First-principles data

Formula, Space group, Case, Functional, Result
CuCoO2(OH)2, Pmc21, -, r²SCAN+rVV10, energy of formation -1.05 eV per atom
HfTaN2, P63/mmc, -, r2SCAN, shear modulus 147 GPa; Young's modulus 381 GPa
Li7LaGe2, R-3m, treated as non-magnetic, r²SCAN+rVV10, energy of formation -0.37 eV per atom
Mn2Co3NiSi2, P-4m2, -, r2SCAN, density 7.48 g/cm³; energy above competing phases 1 meV/atom; cohesive energy 4.82 eV/atom; states at Fermi level 0.19 per eV per atom